Computed values

UIrGa5 in P4/mmm, Al substituting for Ga (12-fold site), 1 in 20
functional: DFT (PBEsol)
substitution energy: 0.09 eV